Simulation summary

At the r²SCAN+rVV10 level, a free-standing (100) film of 6 cation layers cut from polar orthorhombic (Pca21) ZrO2 (polar axis c, 1×2 cell, bare, doped with 1 Sr for Zr and 1 O vacancy per 51 Å² cell, dopants in the outermost cation layer) (remark: not checked against measurements) shows a mean Sr ECoN of 4.6, a mean distance from Sr to its bonded neighbours of 2.501 angstrom, a ⟨q_Bader⟩ of Sr of 1.64 e, a shortest Sr–V_O distance of 2.38 angstrom and an avg. bond-vector change (far from dopants) of 0.06 angstrom.
According to r²SCAN+rVV10, a freestanding (001)-oriented Hf0.5Zr0.5O2 thin film 6 cation layers thick, cut from the ferroelectric orthorhombic Pca2_1 phase (polar axis c, Hf and Zr in alternate planes, 1×2 cell, with 2 × (OH⁻ added on the positive face and H⁺ added on the negative face), doped with 1 Sr for Hf and 1 O vacancy per 53 Å² cell, dopants in the middle layers) (remark: not checked against measurements; the doped film is only metastable) has a mean Sr ECoN of 7.5, a mean distance from Sr to its bonded neighbours of 2.489 angstrom, a ⟨q_Bader⟩ of Sr of 1.60 e, a shortest Sr–V_O distance of 4.01 angstrom and an avg. bond-vector change (far from dopants) of 0.12 angstrom.